DFT results

HfNb6Mo2 in C2/m, face: (3 1 0) by DFT-r2SCAN → (310) surface energy (lowest-energy termination) 2.19 J/m^2, work function Φ of the (310) surface (lowest-energy termination) 4.57 eV